First-principles data

Within B3LYP-D4/C-PCM with no outer waters, aqueous [Pd(C5H7O2)(OH)(H2O)] (square planar, singlet, ligand bound by 2 carbonyl O; ligand, in any protonation state: acetylacetonate) is found to have a shortest bond length from Pd to the ligand's carbonyl O of 1.983 Å, a longest bond length from Pd to the ligand's carbonyl O of 2.012 Å, a bond length from Pd to hydroxide of 1.990 Å and a bond length from Pd to water of 2.101 Å.